First-principles data

substrate-free alpha-Ga₂O₃ film (R-3c corundum) with (11-20) orientation and 2 layers of cations, indices in the a, b, c = 5.0, 5.0, 13.4 Å setting, adsorbate-free by PBEsol on r2SCAN+rVV10 geometries (remark: not checked against measurements) => energy of the crystal that it was cut from relative to the bulk β (C2/m) phase 24.7 meV per cation